With r2SCAN, we obtain for H interstitial defect in amorphous InGaZnO4, cooling rate = 3 K/ps (model 5 (168 atoms/cell), Fermi level at E_C, reservoir ½H2) (remark: a learned potential made the glass; not checked against measurements) a formation energy of the energetically most favourable site, charge +1 of -1.04 eV and a minimum formation energy across sites in the -1 charge state, excluding non-hydride configurations at -1 of 0.81 eV.